First-principles data

substitutional Mn on the Al site at the Al3Sc(111)/Ti(0001) coincidence interface (ground-state site, 1 solute atom / 0.87 nm², 1:4 surface-cell match, in-plane rotation 0°, strain in Ti -1.6% and -1.6%) was studied in r2SCAN (remark: an idealized interface, with no sites tried inside the Ti), where its distance from the Mn solute to the nearest Al atom equals 2.82 Å, its distance from the Mn solute to the nearest Sc atom equals 2.84 Å, its on-site moment of the Mn solute by Hirshfeld population analysis equals 3.77 μ_B and its Voronoi polyhedral volume of the Mn solute atom equals 16.8 Å³.